Br6Pb2Sr in No. 12; r2SCAN+rVV10; electron DOS mass m_de 0.69 mₑ; CB effective density of states at room temperature 1.4e+19 per cm³; CB1–CB2 separation 0.71 eV; m_h* 2.8 mₑ; m_dh* 5.1 mₑ; effective density of states in the valence band at room temperature 2.9e+20 per cm³
Ca6Mg2N in No. 225; r2SCAN; spectral position of the reflectivity minimum 420 nm; reflectance at the dip 44 %